K3LiPb2Sn2 (Cmcm) by DFT-r2SCAN -> energy above hull 10 meV/atom, cohesive energy 2.40 eV/atom, density 4.50 g/cm³, formation energy with spin-orbit coupling -0.374 eV/atom
AgBiZnO₄ (Imma) by DFT-HSE06 -> theoretical least direct gap 0.48 eV, theoretical band gap with spin-orbit coupling 0.37 eV, theoretical least direct gap with spin-orbit coupling 0.43 eV
KCrTeO₆ (P312) by DFT-r2SCAN -> electrons per atom (filled shells, K 3p) 6.0, band centre from the valence band top (filled shells, K 3p) -11.05 eV, electrons per atom (filled shells, Cr 3d) 3.9, band centre from the valence band top (filled shells, Cr 3d) -3.60 eV, electrons per atom (filled shells, Te 5s) 0.7, band centre from the valence band top (filled shells, Te 5s) -9.49 eV
AgCuFe2O4 (P-6m2) by DFT-HSE06 -> theoretical band gap 1.82 eV
Rb₃Bi₂As (C2/c) by r²SCAN+rVV10 -> resistivity times mean free path along worst axis 381 ×10⁻¹⁶ Ω m²
La₄In₅Ge₂ (P2/m) by DFT-r2SCAN -> mean Bader charge (La) 1.38 e, mean Bader charge (In) -0.66 e, mean Bader charge (Ge) -1.10 e
AuSn2Te (R3m) by r²SCAN+rVV10 -> permittivity at 633 nm (ε1) -20, permittivity at 633 nm (ε2) 27
Tl₃Bi₃VS₈ (R3̄m) by r²SCAN+rVV10 -> states at Fermi level with spin-orbit coupling 0.20 per eV per atom
Sc₂AgZn₂ (P4/mbm) by DFT-r2SCAN -> width of hyperbolic range 0.00 eV, mean interband ε2 from 800 to 2500 nm 29
Rb₂Te₅ (C2/m) by r²SCAN+rVV10 -> bulk modulus 18 GPa
La₅SnGe₂ (I4/mcm) by DFT-r2SCAN (remark: metallic, and in good metals electrons carry most of the heat) -> bulk over shear modulus 1.72, longitudinal sound speed 3.61 km/s, transverse sound speed 2.07 km/s, mean sound speed 2.30 km/s, Debye temperature 216 K, minimum lattice thermal conductivity 0.43 W/(m K)
MnSc₃Se₆ (R3) by DFT-r2SCAN -> states at the Fermi level 0.40 per eV per atom